Computed values

B-doped Si (10^18.6 cm⁻³) grown at 1125 °C by our DFT code (r2SCAN) (remark: an upper limit) => log10 of the compensating charge per cm³ 12
BAs (dopant: Be, doping density: 10^18.55/cm³, growth: 900 °C at anion share 0.1) by VASP (PBEsol) (remark: an upper limit) => log10 of the compensating charge per cm³ 12
Cu2O (dopant: Na, doping density: 10^18/cm³, growth: 830 °C at anion share 1) by HSE06 defect energies in mass-action equilibrium => log10 of the compensating charge per cm³ 13.65
SnSe (dopant: Na, doping density: 10^18/cm³, growth: 340 °C at anion share 1) by HSE (33% exact exchange) defect energies in mass action (remark: an upper limit) => log10 of the compensating charge per cm³ 12
aluminum-doped 4H-SiC with a doping concentration of 10^17.8 cm⁻³, annealed at 1200 °C after growth at 1600 °C, an anion share of 1 and a hydrogen pressure of 10^−1 bar by HSE06 defect energies in mass action (remark: hydrogen from H2 or its compound with the anion, whichever gives it the lower chemical potential; an upper limit) => log10 of the compensating charge per cm³ 12
Ge_(1−x)Si_x (x = 45%) co-doped with 10^19.5 cm⁻³ Ga and 10^20 cm⁻³ Sn and grown at 600 °C by HSE (25% exact exchange in Si, 33% in Ge) defect energies with mass action (remark: an upper limit) => log10 of the compensating charge per cm³ 12
CuGaO2 doped to 10^19.59 cm⁻³ with magnesium, grown at 410 °C in 10^−1 bar of hydrogen with anion and copper shares of 0.62 and 1 respectively, and subsequently annealed at 410 °C by our DFT code (r2SCAN) (remark: hydrogen from H2 or its compound with the anion, whichever gives it the lower chemical potential; an upper limit) => log10 of the compensating charge per cm³ 12
GaP (dopant: Be, doping density: 10^17/cm³, growth: 900 °C at anion share 0.6) by our DFT code (r2SCAN) (remark: an upper limit) => log10 of the compensating charge per cm³ 12